low-density a-InGaZnO₄ model with ρ = 5.53 g·cm⁻³, O atom (of a hydroxyl; neighbours In at 2.10 Å (which has 6 O), In at 2.23 Å (4 O); H at 0.974 Å; 0.97 Å from the defect) at interstitial H (charge -1; as a hydroxyl; nearest metals In at 2.6 Å, In at 2.7 Å, In at 2.9 Å, Ga at 3.1 Å and In at 3.3 Å) | r2SCAN ΔSCF (remark: a learned potential made the glass; metals trap two of the electrons, and in HSE06 such forms are almost never as stable as charge +1; without the cell's charged background, about 0.2 eV higher per unit of positive charge) | core-level O 1s binding-energy shift (relative to its element's mean in the defect-free film) 0.38 eV
the reaction Ru(Cp)* + H* → Ru* + CpH* on Ru(10-15) | rev-vdW-DF2 (remark: this method puts whole depositions too far uphill) | reaction energy (each species adsorbed separately) 0.80 eV
MeNH2 adsorbed on α-cristobalite SiO2(101) with 4.9 single silanols per nm², coverage 0.61 per nm², intact | r2SCAN+rVV10 (remark: this method missed its lab check) | adsorption energy (negative if bound) -0.89 eV
GaN(0001) surface with spectator H adatoms away from the reaction site, reaction CH3* + H* → CH4(g) (recombinative desorption) at two neighbouring top atoms (Sc-CH3 and Ga-H), H on three top atoms in four, 1.05 nm² cell | transition-state theory on HSE06-D3(BJ)//r2SCAN+rVV10 (remark: r2SCAN+rVV10 missed its lab check on barriers) | log10 of the rate constant of crossing the barrier in s⁻¹ (700 °C) 5.2 | log10 of the rate constant of crossing the barrier in s⁻¹ (900 °C) 6.5 | log10 of the rate constant of crossing the barrier in s⁻¹ (1100 °C) 7.4
surface-hydroxylated m-HfO₂(1̄11) (2.3 OH_t and 2.3 OH_br per nm²), Mo atom (in C5MoO5; bonded to 5 C, and to O of the surface) of the adsorbed product of the step Mo(CO)6 → Mo(CO)5* + CO, coverage 0.76 per nm² | r2SCAN+rVV10 (remark: the product may have lower forms) | shortest bond length Mo-C 1.97 Å | longest bond length Mo-C 2.08 Å | bond length Mo-O (to the surface) 2.35 Å | height above the adsorbate-free surface's top heavy atom 1.5 Å
hydroxylated α-Al₂O₃(0001) surface with 15.3 bridging OH groups per nm², Si atom (in H2ISi; bonded to 2 H and I, and to O of the surface) of the adsorbed product of the step O-H* + SiH2I2 → O-SiH2I* + HI, coverage 0.73 per nm² | HSE06 ΔSCF on r2SCAN+rVV10 geometries (remark: its lab check passed, but had no case like this; the product may have lower forms) | core-level Si 2p3/2 binding energy (from the vacuum level of the adsorbate-free surface, calibrated to one measured line) 105.93 eV
indium zinc oxide (amorphous, 1 In per 5 Zn), O atom (bonded to 4 Zn; 3.47 Å from the defect) at interstitial H (charge +1; as a hydroxyl; nearest metals Zn at 2.4 Å, Zn at 2.5 Å, Zn at 2.6 Å, Zn at 2.6 Å and Zn at 2.7 Å) | LAK on r2SCAN geometries (remark: such values missed their lab check; a learned potential made the glass; includes a lasting rearrangement of the glass; the sign means little, as η is near 1) | quadrupole coupling C_Q of ¹⁷O 0.94 MHz
fluorinated monoclinic ZrO2(001), with 7.5 bridging F per nm², recoil ejection of O from the surface, kick along the outward normal to the O atom, which has 2 O-Zr bonds to the surface and lies 0.22 Å below the highest atom, 1.07 nm² cell at 0 K, one trajectory after a recoil of 10.43 eV | r2SCAN molecular dynamics | magnetic moment within the O's atomic spheres (at 4.94 fs) 0.00 μB | magnetic moment within the O's atomic spheres (at 10.75 fs) 0.00 μB | magnetic moment within the O's atomic spheres (at 16.94 fs) 0.93 μB | magnetic moment within the O's atomic spheres (at 25.94 fs) 1.05 μB | magnetic moment within the O's atomic spheres (at 36.87 fs) 1.19 μB | magnetic moment within the O's atomic spheres (at 49.99 fs) 1.29 μB
amorphous In-Ga-Zn oxide (In:Ga:Zn = 3:2:1), Ga atom (bonded to 4 O; 3.39 Å from the defect) at an O vacancy (charge 0; the missing O was bonded to 2 In and 1 Zn; nearest metals In at 1.6 Å, In at 2.3 Å, Ga at 2.8 Å, Zn at 2.9 Å and Ga at 3.4 Å) | DFT-r2SCAN (remark: not checked against measurements; a learned potential made the glass; with the core hole its sign may differ) | initial-state Ga 1s binding-energy shift (relative to its element's mean in the defect-free film) -0.32 eV | initial-state Ga 1s binding-energy shift (relative to the same atom without the defect) 0.34 eV
aqueous [SnF₂(OH)₂(H₂O)₂] complex, octahedral, singlet | ωB97M-V/SMD//B3LYP-D4 with no outer waters | intrinsic atomic orbital charge on Sn 2.06 e | mean intrinsic atomic orbital charge per F ligand -0.67 e | mean intrinsic atomic orbital charge per hydroxide ligand -0.56 e | mean intrinsic atomic orbital charge per water ligand 0.20 e | intrinsic atomic orbital charge on the most positive H 0.448 e
beta-Mn-type Mo₃Re₂C, r2SCAN structure | r2SCAN + SOC | product ρλ of resistivity and mean free path (constant mean free path) 22.5 ×10⁻¹⁶ Ω m²
CHC(ads) on W(110) | rev-vdW-DF2 | shortest bond from adsorbate C to surface W 2.01 Å | C-C bond length within the adsorbate 1.41 Å | C-H bond length within the adsorbate 1.10 Å
interstitial B at the coincidence interface of Si-terminated CoSi2(111) with two sheets of graphene, most stable interstitial site, one solute atom per 1.10 nm², matched at 3:7 surface cells, rotated by 10.9°, graphene strained by 0.1% and 0.1% | r2SCAN+rVV10 (remark: not checked against measurements; an idealized interface, with no sites tried inside the graphene) | segregation energy from an interstitial site in bulk CoSi2 (negative if bound) -1.86 eV
near-interface N DB (backed by 2 Si) in the SiO₂/Si₃N₄ stack, 4.4 Å into the amorphous Si3N4 from interface 1 | DFT-r2SCAN (remark: one site in one model; one charge is only metastable; the glass itself may hold the carrier; the same calculation in HSE06 missed its lab check) | transition level above valence band of amorphous Si3N4 (+1/0) -0.25 eV
gaseous ZnMe(StBu), name: (tert-butanethiolato)(methyl)zinc | B2GP-PLYP-D3(BJ)//ωB97X-D3(BJ) (remark: not checked against measurements) | vertical ionization energy 8.40 eV | adiabatic ionization energy 8.23 eV | adiabatic electron affinity -0.03 eV | anion vertical detachment energy 0.87 eV
vapor-phase ligand metathesis of SiH₂Cl₂ with AlCl₃ giving SiHCl₃ and AlHCl₂ | transition-state theory with Eckart tunneling on ωB97M-V//ωB97X-D3(BJ) (remark: not checked against measurements) | log10 of the rate constant in cm³ molecule⁻¹ s⁻¹ (100 °C, high-pressure limit) -24.3 | log10 of the rate constant in cm³ molecule⁻¹ s⁻¹ (200 °C, high-pressure limit) -22.3 | log10 of the rate constant in cm³ molecule⁻¹ s⁻¹ (300 °C, high-pressure limit) -21.0 | log10 of the rate constant in cm³ molecule⁻¹ s⁻¹ (400 °C, high-pressure limit) -20.1
Ru_4 cluster supported on a MoSe₂ monolayer, lowest flat-lying form | r2SCAN+rVV10 (remark: the flat form isn't level) | shortest Ru-Ru distance within the cluster 2.27 Å | shortest distance to a surface Se atom 2.26 Å | net Bader charge on the cluster 0.50 e | net Hirshfeld spin moment on the cluster 3.7 μB | adhesion energy against the free cluster frozen in this shape (positive if bound) 4.25 eV
wurtzite Al₀.₆₇Sc₀.₃₃N with 8.33% Y on the cation sublattice, (0001) film at +3% biaxial strain, one quasi-random Al28Sc16Y4N48 cell | DFT-PBEsol (remark: the same calculation in HSE06 missed its lab check) | theoretical band gap (counting any defect levels) 2.1 eV
gas-phase dissociation AlH2(NEtMe2) → AlH2 + NEtMe2 | B2GP-PLYP-D3(BJ)//ωB97X-D3(BJ) (remark: not checked against measurements) | bond dissociation energy at 0 K 1.17 eV
Hf(OH)₄(H₂O)₂ + C₃H₇NO₂ = Hf(C₃H₆NO₂)(OH)₃(H₂O) + 2 H₂O (aqueous), ligand, in any protonation state: β-alaninate | ωB97M-V/SMD//B3LYP-D4 with 12 explicit outer waters (remark: not checked against measurements, and ωB97M-V/SMD's mean absolute error on binding constants is 1.8 log units) | log10 of the equilibrium constant at 25 °C 1.8 | standard Gibbs energy of reaction at 25 °C -10.3 kJ/mol
β-Si₃N₄(0001) covered with NH₂ (6.0 nm⁻²) and NH (6.0 nm⁻²), band of the antisymmetric N-H stretch of weakly hydrogen-bonded NH2 bonded to Hf and Si (one mode per cell) at the reacting site after the step N-HfCl3* + NH3 → N-HfCl2(NH2)* + HCl (earlier: HfCl4 binds at N-H and loses Cl as HCl), 1.5 nm² cell | rev-vdW-DF2 (remark: such values missed their lab check in r2SCAN+rVV10; the product may have lower forms) | harmonic wavenumber 3473 cm-1
gas-phase dissociative electron attachment e⁻ + HfMe(NMe2) → HfMe + NMe2⁻ | ωB97M-V//ωB97X-D3(BJ) (remark: not checked against measurements; the spin-orbit correction may lower a closed shell slightly too much) | thermochemical threshold energy at 0 K 3.46 eV
gallium nitride (space group P6₃mc, #186), Ni substituting for Ga at a mixed (a+c) threading dislocation, Burgers vector 1/3⟨11-23⟩, line along [0001], glide plane (1-100), lowest core structure found, one defect per 10.4 Å of line | HSE06 on r2SCAN geometries (remark: the same calculation in r2SCAN missed its lab check in Si; may not be converged with the cell's size; the clean core glided as it trapped holes) | binding energy to the dislocation (positive if they attract, Fermi level 1 eV above the valence band) 1.39 eV | binding energy to the dislocation (positive if they attract, Fermi level 2.79 eV above the valence band) 1.42 eV
rhodium silicide (space group Pnma, #62), Rh–vacancy pair on the Si sublattice | DFT-PBEsol (remark: not checked against measurements) | binding energy (positive if they attract) (Si vacancy and Rh on Si's site) 0.49 eV
gaseous Te(OMe)2, name: dimethoxotellurium | r2SCAN-D4//ωB97X-D3(BJ) (remark: not checked against measurements) | vertical ionization energy 8.05 eV | adiabatic ionization energy 7.76 eV | adiabatic electron affinity 1.34 eV | anion vertical detachment energy 2.52 eV
the reaction H2O* + Cl* → HCl* + OH* on Al/Ir-terminated IrAl(110) | harmonic transition-state theory on optB88-vdW//rev-vdW-DF2 (remark: the same calculation in rev-vdW-DF2 missed its lab check on barriers; no saddle, and the path may rise further) | log10 of the forward rate constant in s⁻¹ (200 °C, per site at unit coverages) 3.4 | log10 of the forward rate constant in s⁻¹ (300 °C, per site at unit coverages) 4.8 | log10 of the forward rate constant in s⁻¹ (400 °C, per site at unit coverages) 5.8 | log10 of the backward rate constant in s⁻¹ (300 °C, per site at unit coverages) 9.9
amorphous 5:1:6 indium-gallium-zinc oxide, In atom (bonded to 6 O at 2.08 to 2.46 Å), defect-free, quenched sample 4 | r2SCAN with semicore states (remark: such values missed their lab check, which had only other elements; a learned potential made the glass) | quadrupole coupling C_Q of ¹¹⁵In -167 MHz
(101̄0) 180° domain wall in wurtzite Ga₀.₉₁₇In₀.₀₈₃N, the zigzag inversion boundary IDB*, one random arrangement of 216 sites | PBEsol on r2SCAN+rVV10 geometries (remark: not checked against measurements) | wall energy 296 mJ/m² | mean barrier for the wall to move one step, held flat 546 mJ/m²
Mo(110) (clean surface), reaction OctSH → C8H17S* + H* (by C-H scission; OctSH = 1-octanethiol), 1.54 nm² cell, gas at 10 Pa | transition-state theory on r2SCAN+rVV10 (remark: this method missed its lab check on sticking probabilities; with estimated vibrations) | log10 of the prefactor of the reaction from the adsorbed state in s⁻¹ (250 °C) 13.0 | log10 of the rate constant of the reaction from the adsorbed state in s⁻¹ (250 °C) 5.7
initially bare RuAl(110), after adsorbing 8.0 S per nm², reaction 1/2 S2(g) → S(surface), 1.00 nm² cell | rev-vdW-DF2//r2SCAN+rVV10 (remark: r2SCAN+rVV10 missed its lab check; r2SCAN+rVV10's magnetism here may be an artefact) | mean reaction energy (from zero up to this coverage) -2.69 eV | mean reaction energy (from 4.0 per nm² up to this coverage) -2.39 eV
Si dangling bond (backed by three N) with P in place of the Si near the interface of Si3N4 on the polar faces of GaN, 1.0 Å into the amorphous Si3N4 from interface 2, the N face, (000-1), of GaN against Si3N4 | HISS (remark: one site in one model; a nearby site is lower; a lower state of another sort isn't counted; the same calculation in HSE06 missed its lab check) | transition level above valence band of GaN (+2/0) 1.74 eV
oxygen-deficient Ga-doped rutile TiO₂ (2 Ti-site Ga and 1 O vacancy in 8 f.u.), lowest arrangement found, (110) film clamped to the lattice of SnO2, space group P1, the ideal rutile cell's axes a ≤ b, single domain at 0 K and fixed strain | DFT (LDA) (remark: the same calculation in r2SCAN+rVV10 missed its lab check; for one orientation of the dopants; the cell is polar, so this may be a frozen ferroelectric's response; r2SCAN+rVV10 missed a lab check of how strain shifts anatase's soft mode; undoped rutile TiO2 comes out much too soft) | polarization induced by 1 MV/cm (normal to the film, in the softer sense) 2.78 μC/cm² | energy density stored at 1 MV/cm (normal to the film, in the softer sense) 1.39 J/cm³